At the transition-state theory with Eckart tunneling on PBE0-D3(BJ)//ωB97X-D3(BJ) level, the protolytic elimination of HBr from SiH2Br2 + H2 to form SiH3Br in the gas phase (remark: the same calculation in ωB97M-V missed its lab check on rates) shows a log10 of the rate constant in cm³ molecule⁻¹ s⁻¹ (100 °C, high-pressure limit) of -38.5, a log10 of the rate constant in cm³ molecule⁻¹ s⁻¹ (200 °C, high-pressure limit) of -32.8, a log10 of the rate constant in cm³ molecule⁻¹ s⁻¹ (300 °C, high-pressure limit) of -29.1 and a log10 of the rate constant in cm³ molecule⁻¹ s⁻¹ (400 °C, high-pressure limit) of -26.5.
According to transition-state theory with Eckart tunneling on r2SCAN-D4//ωB97X-D3(BJ), the gas-phase reaction MoO2Br2 + SiCl(OSiH3)3 → MoO2BrCl + SiBr(OSiH3)3 (second reactant: a molecular model of a chloride; surface modeled: silica) (remark: not checked against measurements) has a log10 of the rate constant in cm³ molecule⁻¹ s⁻¹ (100 °C, high-pressure limit) of -34.1, a log10 of the rate constant in cm³ molecule⁻¹ s⁻¹ (200 °C, high-pressure limit) of -30.5, a log10 of the rate constant in cm³ molecule⁻¹ s⁻¹ (300 °C, high-pressure limit) of -28.1 and a log10 of the rate constant in cm³ molecule⁻¹ s⁻¹ (400 °C, high-pressure limit) of -26.4.
According to transition-state theory with Eckart tunneling on ωB97M-V//ωB97X-D3(BJ), the gas-phase ligand exchange SiH(N(CH3)2)3 + Al(CH3)3 → SiH(CH3)(N(CH3)2)2 + Al(N(CH3)2)(CH3)2 (remark: not checked against measurements; a lower saddle may exist) has a log10 of the rate constant in cm³ molecule⁻¹ s⁻¹ (100 °C, high-pressure limit) of -21.5, a log10 of the rate constant in cm³ molecule⁻¹ s⁻¹ (200 °C, high-pressure limit) of -20.4, a log10 of the rate constant in cm³ molecule⁻¹ s⁻¹ (300 °C, high-pressure limit) of -19.7 and a log10 of the rate constant in cm³ molecule⁻¹ s⁻¹ (400 °C, high-pressure limit) of -19.1.
At the transition-state theory with Eckart tunneling on r2SCAN-D4//ωB97X-D3(BJ) level, the gas-phase silylation WH2Cp2 + SiHCl3 → WH(SiCl3)Cp2 + H2 (remark: not checked against measurements) shows a log10 of the rate constant in cm³ molecule⁻¹ s⁻¹ (100 °C, high-pressure limit) of -35.9, a log10 of the rate constant in cm³ molecule⁻¹ s⁻¹ (200 °C, high-pressure limit) of -31.3, a log10 of the rate constant in cm³ molecule⁻¹ s⁻¹ (300 °C, high-pressure limit) of -28.3 and a log10 of the rate constant in cm³ molecule⁻¹ s⁻¹ (400 °C, high-pressure limit) of -26.1.
At the transition-state theory with Eckart tunneling on r2SCAN-D4//ωB97X-D3(BJ) level, the gas-phase protolysis Ni(CH2CHCH2)Cp + PH3 → Ni(CH2CHCH2)(PH2) + CpH (remark: the same calculation in ωB97M-V missed its lab check on rates) shows a log10 of the rate constant in cm³ molecule⁻¹ s⁻¹ (100 °C, high-pressure limit) of -26.5, a log10 of the rate constant in cm³ molecule⁻¹ s⁻¹ (200 °C, high-pressure limit) of -22.4, a log10 of the rate constant in cm³ molecule⁻¹ s⁻¹ (300 °C, high-pressure limit) of -20.4 and a log10 of the rate constant in cm³ molecule⁻¹ s⁻¹ (400 °C, high-pressure limit) of -19.3.
At the transition-state theory with Eckart tunneling on PBE0-D3(BJ)//ωB97X-D3(BJ) level, the gas-phase ligand exchange MoOF4 + SiCl4 → MoOClF3 + SiCl3F (remark: not checked against measurements; part of the path wasn't followed, so the barrier may be higher) shows a log10 of the rate constant in cm³ molecule⁻¹ s⁻¹ (100 °C, high-pressure limit) of -25.7, a log10 of the rate constant in cm³ molecule⁻¹ s⁻¹ (200 °C, high-pressure limit) of -23.4, a log10 of the rate constant in cm³ molecule⁻¹ s⁻¹ (300 °C, high-pressure limit) of -21.9 and a log10 of the rate constant in cm³ molecule⁻¹ s⁻¹ (400 °C, high-pressure limit) of -20.8.
At the transition-state theory with Eckart tunneling on PW6B95-D3(BJ)//ωB97X-D3(BJ) level, the gas-phase conversion of the N,N'-dimethylacetamidinate complex Rh(Me-amd)(CO)2 to RhH(Me-amd)(GeH3)(CO)2 by oxidative addition of GeH4 (Me-amd: N,N'-dimethylacetamidinate) (remark: the same calculation in ωB97M-V missed its lab check on rates; may be far slower at low pressure) shows a log10 of the rate constant in cm³ molecule⁻¹ s⁻¹ (100 °C, high-pressure limit) of -20.3, a log10 of the rate constant in cm³ molecule⁻¹ s⁻¹ (200 °C, high-pressure limit) of -18.9, a log10 of the rate constant in cm³ molecule⁻¹ s⁻¹ (300 °C, high-pressure limit) of -18.0 and a log10 of the rate constant in cm³ molecule⁻¹ s⁻¹ (400 °C, high-pressure limit) of -17.3.
At the transition-state theory with Eckart tunneling on PBE0-D3(BJ)//ωB97X-D3(BJ) level, the oxidative addition RhH(CO)3(g) + CH3CH2I(g) → RhH(C2H5)I(CO)3(g) (remark: the same calculation in ωB97M-V missed its lab check on rates; may be far slower at low pressure; backside and radical paths weren't searched) shows a log10 of the rate constant in cm³ molecule⁻¹ s⁻¹ (100 °C, high-pressure limit) of -30.6, a log10 of the rate constant in cm³ molecule⁻¹ s⁻¹ (200 °C, high-pressure limit) of -27.3, a log10 of the rate constant in cm³ molecule⁻¹ s⁻¹ (300 °C, high-pressure limit) of -25.2 and a log10 of the rate constant in cm³ molecule⁻¹ s⁻¹ (400 °C, high-pressure limit) of -23.7.
At the transition-state theory with Eckart tunneling on PBE0-D3(BJ)//ωB97X-D3(BJ) level, the protolytic elimination of HCl from SiCl4 + CH3C(O)OH to form SiCl3OC(CH3)(O) in the gas phase (remark: the same calculation in ωB97M-V missed its lab check on rates; part of the path wasn't followed, so the barrier may be higher) shows a log10 of the rate constant in cm³ molecule⁻¹ s⁻¹ (100 °C, high-pressure limit) of -22.4, a log10 of the rate constant in cm³ molecule⁻¹ s⁻¹ (200 °C, high-pressure limit) of -20.8, a log10 of the rate constant in cm³ molecule⁻¹ s⁻¹ (300 °C, high-pressure limit) of -19.8 and a log10 of the rate constant in cm³ molecule⁻¹ s⁻¹ (400 °C, high-pressure limit) of -19.0.
According to transition-state theory with Eckart tunneling on PBE0-D3(BJ)//ωB97X-D3(BJ), the gas-phase protolysis Ru(EtCp)(dmpd) + HI → Ru(dmpd)I + EtCpH (EtCpH: 1-ethylcyclopentadiene, dmpd: 2,4-dimethylpentadienyl) (remark: the same calculation in ωB97M-V missed its lab check on rates; a structure keeps a stray imaginary mode; a lower saddle may exist) has a log10 of the rate constant in cm³ molecule⁻¹ s⁻¹ (100 °C, high-pressure limit) of -33.2, a log10 of the rate constant in cm³ molecule⁻¹ s⁻¹ (200 °C, high-pressure limit) of -29.0, a log10 of the rate constant in cm³ molecule⁻¹ s⁻¹ (300 °C, high-pressure limit) of -26.3 and a log10 of the rate constant in cm³ molecule⁻¹ s⁻¹ (400 °C, high-pressure limit) of -24.3.
At the transition-state theory with Eckart tunneling on PBE0-D3(BJ)//ωB97X-D3(BJ) level, the vapor-phase ligand metathesis of SnH2(CH3)2 with AlH3 giving SnH3(CH3) and AlH2(CH3) (remark: not checked against measurements) shows a log10 of the rate constant in cm³ molecule⁻¹ s⁻¹ (100 °C, high-pressure limit) of -17.2, a log10 of the rate constant in cm³ molecule⁻¹ s⁻¹ (200 °C, high-pressure limit) of -16.5, a log10 of the rate constant in cm³ molecule⁻¹ s⁻¹ (300 °C, high-pressure limit) of -16.0 and a log10 of the rate constant in cm³ molecule⁻¹ s⁻¹ (400 °C, high-pressure limit) of -15.6.
According to transition-state theory with Eckart tunneling on PW6B95-D3(BJ)//ωB97X-D3(BJ), the protolysis reaction MoBr4(g) + (CH3)2NNH2(g) → Mo(CH3N(CH3)NH)Br3(g) + HBr(g) (remark: the same calculation in ωB97M-V missed its lab check on rates; overstated, as the saddle lies below the reactants) has a log10 of the rate constant in cm³ molecule⁻¹ s⁻¹ (100 °C, high-pressure limit) of -14.0, a log10 of the rate constant in cm³ molecule⁻¹ s⁻¹ (200 °C, high-pressure limit) of -14.2, a log10 of the rate constant in cm³ molecule⁻¹ s⁻¹ (300 °C, high-pressure limit) of -14.2 and a log10 of the rate constant in cm³ molecule⁻¹ s⁻¹ (400 °C, high-pressure limit) of -14.2.